MACE-MPA-0 (machine-learned potential) gives Ti₂PdZn (P4/mmm, #123) a volume per atom of 15.7 A^3/atom.
PBEsol predicts that PbTa2O6 (Pnma) (-0.8% uniaxial strain along [001]) has a distance from lead to the furthest atom in its first coordination sphere of 2.713 angstrom and an average strain perpendicular to the loading direction of 0.268 %.
PET-OMat-S (machine-learned potential) predicts that Al₆N₃AsP₂ (P31m, #157) has a bulk modulus B of 106 GPa.
SCAN gives AlB2-type MoB₂ (remark: doubtful: it includes the strain energy of another functional's geometry) a formation enthalpy of -0.23 eV atom⁻¹. Measurements on MoB2 (P6/mmm) find a formation enthalpy of -96.2 kJ/mol (hexagonal, 298 K).
Stillinger-Weber (force field) predicts that Cd2ZnSeTe2 (P3m1) (-0.75% biaxial strain in the (0001) plane) (remark: without LO-TO splitting) has a highest optical phonon frequency at Γ of 270 cm-1.
PBEsol predicts that GaAl₆Sb₇ (R3m, #160) has an effective mass of electrons of 0.06 m0.
LAK gives MnPdCoNi₅ (Pmm2, #25) a DOS near EF (about ±0.2 eV) of 0.740 states/eV per atom, a DOS spin polarization near EF of -62.41 % and a largest on-site spin moment of 3.576 μ_B.
PBEsol gives CaPd5 (P6/mmm) (-1.6% biaxial strain in the (0001) plane) a lattice strain perpendicular to the (0001) planes of 1.167 %.
SevenNet-0 (machine-learned potential) predicts that Ni4N (Pm-3m) has a volume per atom of 10.2 A^3/atom.
PBEsol predicts that CoZnO₂ (Cm, #8) (-2% biaxial strain in the (001) plane) (remark: doubtful) has a DOS near EF (about ±0.4 eV) of 0.441 states/eV per atom.
PW91+U predicts that a two-dimensional crystal of Cu₂WS₄ (+4% uniaxial strain in its plane, at right angles to a shortest lattice vector) has a theoretical lowest direct bandgap of 1.895 eV.
PBEsol gives ordered GaP₀.₈As₀.₂ (R3m, #160) a formation enthalpy of -0.38 eV atom⁻¹.
PBE gives BaSnTi₂O₆ (Amm2, #38) an effective mass of electrons of 1.09 m0.
PBEsol predicts that Mg₇PbSe₆Te₂ (Amm2, #38) (-1.2% uniaxial strain along [001]) has a directionally averaged hole effective mass (harmonic mean) of 2.172 m0, an energy difference ΔE with respect to the unstrained lattice of 0.231 meV atom⁻¹ and a uniaxial stress σ (positive in tension) of -0.207 GPa.
HSE06 gives PbCdSe₂ (R3̄m, #166) (at 1 GPa) a theoretical energy band gap of 0.94 eV.
PBE predicts that ScInYGaN₄ (P2/m, #10) (remark: doubtful: the gap is so narrow that the bands may be inverted) has a directionally averaged hole effective mass (harmonic mean) of 0.521 m0.